Calculated properties

We ran DFT (r2SCAN) on Mg5Pt6Sn (Cmmm, #65) and found that its bulk modulus is 144 GPa.

We ran DFT (r2SCAN) on Nb3CoB7 (Cmcm) and found that its bulk modulus is 289 GPa.

We ran DFT (r2SCAN) on Fe3Ga4 (C2/m, #12) and found that its bulk modulus is 125 GPa.

When antimony selenide iodide (Pnma, #62) is calculated with r2SCAN+rVV10, the bulk modulus is 21 GPa.